amorphous InGaZnO4 of low density (5.53 g/cm³), O atom (of a hydroxyl; neighbours Ga at 1.95 Å (which has 4 O), Zn at 2.07 Å (5 O), Zn at 2.36 Å (5 O); H at 0.968 Å; 0.97 Å from the defect) at interstitial H (charge +1; as a hydroxyl; nearest metals Ga at 2.3 Å, Zn at 2.6 Å, Zn at 2.9 Å, Zn at 3.6 Å and Zn at 3.6 Å) by LAK on r²SCAN geometries (remark: such values missed their lab check; a learned potential made the glass; includes a lasting rearrangement of the glass) => ¹⁷O NMR quadrupolar coupling parameter C_Q -6.68 MHz, asymmetry ηQ of the quadrupole coupling tensor 0.36